Simulation summary

According to RPBE, a (001)-oriented surface of Co2MgEr2 (Cmmm, No. 65) has a RPBE molecular adsorption energy of N2 of -2.06 eV.